DFT results

[rev-vdW-DF2] reaction hfac* + O* → CF3C(O)CC(CF3)O* + OH* on Ir(111), hfac: hexafluoroacetylacetonate: length of the breaking C-H bond in the transition state = 1.29 Å, H-O separation at the saddle point for the nascent bond = 1.36 Å, TS imaginary mode frequency with a frozen slab (absolute value) = 997 cm⁻¹, q_ads(TS), net Bader charge = -1.20 e, ZPE correction to Ea,fwd = -0.12 eV
[rev-vdW-DF2] dissociation of adsorbed cyclo[CH2CH2CH2CH2CH] into cyclo[CH2CH2CH2CHCH]* and H* on Rh(211): length of the breaking C-H bond in the transition state = 1.43 Å, TS imaginary mode frequency with a frozen slab (absolute value) = 679 cm⁻¹, q_ads(TS), net Bader charge = -0.06 e, ZPE correction to Ea,fwd = -0.09 eV
[rev-vdW-DF2] H-transfer step from adsorbed CH2CHCCH to the Mo(110) surface, CH2CHCCH* → CHCHCCH* + H*: length of the breaking C-H bond in the transition state = 1.61 Å, TS imaginary mode frequency with a frozen slab (absolute value) = 1021 cm⁻¹, q_ads(TS), net Bader charge = -1.76 e, ZPE correction to Ea,fwd = -0.15 eV
[rev-vdW-DF2] the reaction HCHO* → HCO* + H* on Si-terminated TaSi2(10-12) (remark: the surface itself rearranges): length of the breaking C-H bond in the transition state = 1.66 Å, TS imaginary mode frequency with a frozen slab (absolute value) = 896 cm⁻¹, q_ads(TS), net Bader charge = -1.49 e, ZPE correction to Ea,fwd = -0.17 eV
[rev-vdW-DF2] the reaction Mo((CH3)3CN)* → Mo(CH3C(CH2)(CH3)N)* + H* on Si-terminated Mo5Si3(110): length of the breaking C-H bond in the transition state = 1.51 Å, TS imaginary mode frequency with a frozen slab (absolute value) = 974 cm⁻¹, q_ads(TS), net Bader charge = -0.16 e, ZPE correction to Ea,fwd = -0.17 eV
[rev-vdW-DF2] H-transfer step from adsorbed CH3NCCH to the Ru(10-11) surface, CH3NCCH* → CH2NCCH* + H*: length of the breaking C-H bond in the transition state = 1.53 Å, TS imaginary mode frequency with a frozen slab (absolute value) = 914 cm⁻¹, q_ads(TS), net Bader charge = -0.82 e, ZPE correction to Ea,fwd = -0.15 eV
[rev-vdW-DF2] reaction MoH2Cp2* → MoH2(cyclo[CCHCHCHCH])(Cp)* + H* on Si-terminated Mo3Si(110): length of the breaking C-H bond in the transition state = 1.33 Å, TS imaginary mode frequency with a frozen slab (absolute value) = 218 cm⁻¹, q_ads(TS), net Bader charge = -0.81 e, ZPE correction to Ea,fwd = -0.12 eV
[rev-vdW-DF2] elementary step CH3CH2CH2CH2* → CH3CH2CH2CH* + H* over the silicon-terminated (021) facet of C49-phase TiSi2 (axis convention a < c < b): length of the breaking C-H bond in the transition state = 1.85 Å, TS imaginary mode frequency with a frozen slab (absolute value) = 232 cm⁻¹, q_ads(TS), net Bader charge = -1.32 e, ZPE correction to Ea,fwd = -0.17 eV
[rev-vdW-DF2] the reaction CH2NH2* → CHNH2* + H* on Si-terminated CoSi2(111): length of the breaking C-H bond in the transition state = 1.60 Å, TS imaginary mode frequency with a frozen slab (absolute value) = 671 cm⁻¹, q_ads(TS), net Bader charge = -0.53 e, ZPE correction to Ea,fwd = -0.20 eV
[rev-vdW-DF2] transfer of one hydrogen atom from Ni(CH2CHCH2)* to the surface, leaving Ni(CH2CHCH)*, on Al/Ni-terminated NiAl(110) at an initial coverage of 12.8 Al* per nm², cell cross-section 0.94 nm^2 (remark: the barrier may be too high, as the path starts above the reactants' lowest state; the surface itself rearranges; the barrier may be too low, as DFT didn't follow the whole path): length of the breaking C-H bond in the transition state = 1.81 Å, TS imaginary mode frequency with a frozen slab (absolute value) = 756 cm⁻¹, ZPE correction to Ea,fwd = -0.19 eV
[rev-vdW-DF2] reaction Ti(CH3CH(CH3)O)* → Ti(CH3C(CH3)O)* + H* on Al-terminated γ-TiAl(110) (remark: the barrier may be too low, as DFT didn't follow the whole path): length of the breaking C-H bond in the transition state = 1.60 Å, TS imaginary mode frequency with a frozen slab (absolute value) = 787 cm⁻¹, q_ads(TS), net Bader charge = -0.39 e, ZPE correction to Ea,fwd = -0.18 eV
[rev-vdW-DF2] reaction tmm* → CH2C(CH)CH2* + H* on Si-terminated tetragonal WSi2(112), tmm: trimethylenemethane: length of the breaking C-H bond in the transition state = 1.60 Å, TS imaginary mode frequency with a frozen slab (absolute value) = 772 cm⁻¹, q_ads(TS), net Bader charge = -1.60 e, ZPE correction to Ea,fwd = -0.16 eV
[rev-vdW-DF2] H-transfer step from adsorbed CH3N(CH)CH2CH(CH3)O to the Ni(111) surface, CH3N(CH)CH2CH(CH3)O* → CH3N(C)CH2CH(CH3)O* + H*: length of the breaking C-H bond in the transition state = 1.43 Å, TS imaginary mode frequency with a frozen slab (absolute value) = 649 cm⁻¹, q_ads(TS), net Bader charge = -0.72 e, ZPE correction to Ea,fwd = -0.11 eV
[rev-vdW-DF2] the reaction CH3CH(CH3)OH* → CH3C(CH3)OH* + H* on W(110): length of the breaking C-H bond in the transition state = 1.50 Å, TS imaginary mode frequency with a frozen slab (absolute value) = 1080 cm⁻¹, q_ads(TS), net Bader charge = -0.33 e, ZPE correction to Ea,fwd = -0.18 eV
[rev-vdW-DF2] H-transfer step from adsorbed CH3N(CH3)CH2C(CH2)O to the Cu(111) surface, CH3N(CH3)CH2C(CH2)O* → CH3N(CH3)CHC(CH2)O* + H*: length of the breaking C-H bond in the transition state = 1.73 Å, TS imaginary mode frequency with a frozen slab (absolute value) = 639 cm⁻¹, q_ads(TS), net Bader charge = -0.41 e, ZPE correction to Ea,fwd = -0.22 eV
[rev-vdW-DF2] surface dissociation step CH3CC* + * → CH2CC* + H* on Al/Ir-terminated IrAl(110): length of the breaking C-H bond in the transition state = 1.64 Å, TS imaginary mode frequency with a frozen slab (absolute value) = 816 cm⁻¹, q_ads(TS), net Bader charge = -0.86 e, ZPE correction to Ea,fwd = -0.20 eV
[rev-vdW-DF2] the reaction Rh(Me-amd)* → Rh(CH3NC(CH3)NCH2)* + H* on Al/Rh-terminated RhAl(110), Me-amd: N,N'-dimethylacetamidinate (remark: the barrier may be too low, as DFT didn't follow the whole path): length of the breaking C-H bond in the transition state = 1.88 Å, TS imaginary mode frequency with a frozen slab (absolute value) = 252 cm⁻¹, q_ads(TS), net Bader charge = -0.78 e, ZPE correction to Ea,fwd = -0.18 eV
[rev-vdW-DF2] CH3CCHCCH2* → CH2CCHCCH2* + H* on the Sc/Si-terminated ScSi(010) surface (lattice constants c < a < b): length of the breaking C-H bond in the transition state = 1.82 Å, TS imaginary mode frequency with a frozen slab (absolute value) = 790 cm⁻¹, q_ads(TS), net Bader charge = -2.50 e, ZPE correction to Ea,fwd = -0.15 eV
[rev-vdW-DF2] CH3NC* dissociation to CH2NC* + H* on Si-terminated RhSi(011), a MnP-type structure indexed with b < a < c: length of the breaking C-H bond in the transition state = 1.77 Å, TS imaginary mode frequency with a frozen slab (absolute value) = 508 cm⁻¹, q_ads(TS), net Bader charge = -0.57 e, ZPE correction to Ea,fwd = -0.16 eV
[rev-vdW-DF2] *CH2CHCHC → *CHCHCHC + *H on Al3Ti(110) (Al-terminated): length of the breaking C-H bond in the transition state = 1.81 Å, TS imaginary mode frequency with a frozen slab (absolute value) = 896 cm⁻¹, q_ads(TS), net Bader charge = -2.96 e, ZPE correction to Ea,fwd = -0.18 eV
[rev-vdW-DF2] *HCO → *CO + *H on NiSi2(111) (Si-terminated): length of the breaking C-H bond in the transition state = 1.71 Å, TS imaginary mode frequency with a frozen slab (absolute value) = 659 cm⁻¹, q_ads(TS), net Bader charge = -0.80 e, ZPE correction to Ea,fwd = -0.18 eV
[rev-vdW-DF2] surface dissociation step CHCCHCCH* + * → CHCCHCC* + H* on Al/Co-terminated CoAl(110): length of the breaking C-H bond in the transition state = 1.53 Å, TS imaginary mode frequency with a frozen slab (absolute value) = 828 cm⁻¹, q_ads(TS), net Bader charge = -2.04 e, ZPE correction to Ea,fwd = -0.14 eV
[rev-vdW-DF2] CH3CO* + O* → CH2CO* + OH* step on the (0001) surface of Co: length of the breaking C-H bond in the transition state = 1.52 Å, H-O separation at the saddle point for the nascent bond = 1.17 Å, TS imaginary mode frequency with a frozen slab (absolute value) = 1272 cm⁻¹, q_ads(TS), net Bader charge = -1.40 e, ZPE correction to Ea,fwd = -0.16 eV
[rev-vdW-DF2] reaction MoH2Cp2* → MoH2(cyclo[CCHCHCHCH])(Cp)* + H* on Mo/N-terminated β-Mo2N(001) (remark: it probably has a faster way to split): length of the breaking C-H bond in the transition state = 1.53 Å, TS imaginary mode frequency with a frozen slab (absolute value) = 1035 cm⁻¹, q_ads(TS), net Bader charge = -1.44 e, ZPE correction to Ea,fwd = -0.15 eV